{"compound": "PtOF2", "space_group": "Pca21, #29", "system": "2D form, 1-layer", "method": "r²SCAN", "ionization potential [eV]": 9.2}
{"compound": "RbAu2PSe4", "space_group": "I222", "system": "(001) surface, 13.1 Å film", "method": "r²SCAN", "ionization potential [eV]": 5.4}
{"compound": "Ba2Zn2PAsO", "space_group": "Cm", "system": "(010) surface, 8.1 Å film", "method": "r²SCAN", "ionization potential [eV]": 3.8}
{"compound": "SrCrMn2F8", "space_group": "Cmmm", "system": "(100) surface, 10.5 Å film", "method": "MS0", "remark": "not the ground state", "ionization potential [eV]": 3.8}
{"compound": "CdHg2Se3", "space_group": "Cc, #9", "system": "(010) face, thickness t = 19.5 Å", "method": "LDA", "ionization potential [eV]": 5.4}
{"compound": "Na2InGaSe4", "space_group": "I-4, #82", "system": "(100) face, thickness t = 6.7 Å", "method": "BEEF-vdW", "ionization potential [eV]": 5.6}
{"compound": "Na6AsBi", "space_group": "P-6m2, #187", "system": "(11-20) face, thickness t = 7.9 Å", "method": "HSE06", "ionization potential [eV]": 3.7}
{"compound": "MgZn3S4", "space_group": "Cm, #8", "system": "(010) face, thickness t = 9.6 Å", "method": "r2SCAN+D3(BJ)", "ionization potential [eV]": 6.4}